DFT results

We ran r²SCAN+U on trigonal GdAg$_2$CrO$_4$ [#164] and found that its depth of the other spin channel's band edge below the valence band maximum is 0.24 eV and its CBM offset between the two spin channels is 0.41 eV.
When orthorhombic CsMgPuTe$_3$ [#63] is calculated with r²SCAN+rVV10, the depth of the other spin channel's band edge below the valence band maximum is 0.72 eV and the CBM offset between the two spin channels is 1.49 eV.